{"compound": "B1 MgO", "system": "mercury-for-magnesium substitution, charge +2, spin 1, about Oh symmetry", "method": "DD-PBE0 on HSE06 geometries", "spin population summed over all Hg atoms [electrons]": 0.39, "spin population summed over all Mg atoms [electrons]": -0.01, "spin population summed over all O atoms [electrons]": 1.62}
{"compound": "rutile SnO2", "system": "mercury-for-tin substitution, spin-1/2 defect with charge -1, near-C_2h configuration", "method": "DD-PBE0 on HSE06 geometries", "spin population summed over all Hg atoms [electrons]": 0.28, "spin population summed over all O atoms [electrons]": 0.71, "spin population summed over all Sn atoms [electrons]": 0.00}